Computed values

We ran rev-vdW-DF2//r²SCAN+rVV10 on tetrakis(dimethylamido)molybdenum adsorbed on a full inhibitor layer of acetic acid (bound by AcOH + OH* → C2H3O2* + H2O; 3.4 per nm²), less one molecule per cell, on a-SiO$_{2}$ with a surface OH coverage of 4.1 per nm² (1.45 nm² cell) (remark: not checked against measurements; one patch of a glass that a learned potential made; the slab has a lower form) and found that its adsorption energy of the intact molecule, negative when bound is -0.61 eV.
When MoO2Cl2 adsorbed on a full inhibitor layer of methanethiol (bound by MeSH + OH* → CH3S* + H2O; 4.5 per nm²) on a-Al$_{2}$O$_{3}$ with a surface OH coverage of 7.2 per nm² (1.11 nm² cell) is calculated with HSE06-D3(BJ)//r²SCAN+rVV10 (remark: not checked against measurements; includes a rearrangement of the surface; one patch of a glass that a learned potential made; the slab has a lower form), the adsorption energy of the intact molecule, negative when bound is -1.40 eV.
We ran rev-vdW-DF2//r²SCAN+rVV10 on butanethiol adsorbed on β-Si$_{3}$N$_{4}$(0001) functionalized with Si-H (6.0 nm⁻²) and NH (6.0 nm⁻²) (1.50 nm² cell) (remark: not checked against measurements) and found that its adsorption energy of the intact molecule, negative when bound is -0.53 eV.
We ran optB88-vdW//r²SCAN+rVV10 on bis(tert-butylimido)bis(dimethylamido)molybdenum adsorbed on clean (110) surface of molybdenum (1.54 nm² cell) (remark: not checked against measurements) and found that its adsorption energy of the intact molecule, negative when bound is -4.65 eV.
When (tert-butyl)phosphine adsorbed on Si(100)-(2×1) with two H per dimer, one on each dimer atom (1.18 nm² cell) is calculated with HSE06-D3(BJ)//r²SCAN+rVV10 (remark: not checked against measurements), the adsorption energy of the intact molecule, negative when bound is -0.46 eV.
We ran rev-vdW-DF2//r²SCAN+rVV10 on tetrakis(dimethylamido)titanium adsorbed on a full inhibitor layer of (dimethylamino)trimethylsilane (bound by SiMe3(NMe2) → SiC5H14N* + ½ H2; 1.9 per nm²), less one molecule per cell, on clean (0001) surface of ruthenium (1.57 nm² cell) (remark: not checked against measurements) and found that its adsorption energy of the intact molecule, negative when bound is -1.33 eV.
When tricarbonyl(trimethylenemethane)ruthenium adsorbed on a full inhibitor layer of iodoethane (bound by EtI → C2H5* + I*; 2.7 per nm²) on clean (111) surface of copper (1.48 nm² cell) is calculated with r²SCAN+rVV10 (remark: not checked against measurements), the adsorption energy of the intact molecule, negative when bound is -0.47 eV.
When tris(dimethylamino)silane adsorbed on a full inhibitor layer of (dimethylamino)trimethylsilane (bound by SiMe3(NMe2) → SiC5H14N* + ½ H2; 2.0 per nm²) on clean (110) surface of tungsten (1.48 nm² cell) is calculated with optB88-vdW//r²SCAN+rVV10 (remark: not checked against measurements), the adsorption energy of the intact molecule, negative when bound is -0.86 eV.
We ran optB88-vdW//r²SCAN+rVV10 on bis(tert-butylimido)bis(dimethylamido)molybdenum adsorbed on a full inhibitor layer of ethanol (bound by EtOH → C2H5O* + ½ H2; 6.7 per nm²) on bare TiN(100) (1.78 nm² cell) (remark: not checked against measurements) and found that its adsorption energy of the intact molecule, negative when bound is -0.87 eV.
We ran ωB97M-V//r²SCAN+rVV10 on tetrakis(dimethylamido)hafnium adsorbed on a full inhibitor layer of (dimethylamino)trimethylsilane (bound by SiMe3(NMe2) + H* → SiC3H9* + C2H7N; 2.5 per nm²), less one molecule per cell, on a-HfO$_{2}$ with a surface OH coverage of 6.7 per nm² (1.19 nm² cell) (remark: not checked against measurements; one patch of a glass that a learned potential made) and found that its adsorption energy of the intact molecule, negative when bound is -1.15 eV.